Computed values

Q: What does r2SCAN ΔSCF on r2SCAN+rVV10 geometries give for a surface Mg atom (bonded to 5 O, and to N of the adsorbate; 0.1 Å above the adsorbate-free surface's top heavy atom) beside intact adsorbed HNMe2 on clean MgO(100) surface (surface concentration Γ = 0.71 nm⁻²)?
A: The core-level Mg 2p3/2 binding-energy shift (relative to the substrate's own line) is 0.37 eV, the initial-state part of the Mg 2p3/2 shift (relative to the substrate's own line) is 0.19 eV and the final-state (screening) part of the Mg 2p3/2 shift (relative to the substrate's own line) is 0.18 eV.